DFT results

LaYInGa (No. 216); r2SCAN meta-GGA; In 5s orbital occupancy per atom: 1.2; E_F-referenced center of mass of the occupied In 5s partial DOS: -5.62 eV; In 5p orbital occupancy per atom: 2.0; E_F-referenced center of mass of the occupied In 5p partial DOS: -1.75 eV; Ga 4s orbital occupancy per atom: 1.3; E_F-referenced center of mass of the occupied Ga 4s partial DOS: -6.04 eV
Li2AlH5 (No. 63); r2SCAN shifted to the HSE06 gap; refractive index at 589 nm for light polarized along a: 1.82; refractive index n_b at 589 nm: 1.80; refractive index for 589 nm light polarised parallel to the c-axis: 1.85
PuTcF7 (No. 4); r2SCAN meta-GGA; spacing between the uppermost valence band and the next one of like spin: 0.00 eV; depth of the opposite-spin valence-band top below the VBM: 1.95 eV
CaIr2AlSi (No. 129); r2SCAN meta-GGA; Al quadrupolar coupling constant C_Q (absolute value): 0.646 MHz; highest nuclear quadrupole resonance frequency of aluminum: 0.194 MHz; electric field gradient V_zz at Si: -2.08 ×10²¹ V/m²; EFG asymmetry parameter η at the Si site: 0.00
BaEuH2I2 (No. 99); HSE06 hybrid DFT; theoretical band gap: 2.85 eV
Na2NiInF7 (No. 62); r2SCAN+U; total magnetic moment per atom: 0.00 μ_B/atom; vs lab value: Na2NiInF7 (Imma): saturation moment per atom = 0.00245 μB (spontaneous moment, extrapolated to 0 K, magnetisation)
LiLa2NbO6 (No. 14); r2SCAN with spin–orbit coupling; valence-band spin splitting Δ_v: 0.00 meV; valence-band spin-splitting coefficient α: 0.00 eV Å; conduction-band spin splitting: 0.00 meV; CB spin-splitting coefficient α: 0.00 eV Å
Ca(OH)Br (No. 186); r2SCAN meta-GGA; O quadrupolar coupling constant C_Q (absolute value): 7.21 MHz; highest nuclear quadrupole resonance frequency of oxygen: 2.16 MHz; electric field gradient V_zz at H: 4.25 ×10²¹ V/m²; EFG asymmetry parameter η at the H site: 0.00; H quadrupolar coupling constant C_Q (absolute value): 0.294 MHz; highest nuclear quadrupole resonance frequency of hydrogen: 0.220 MHz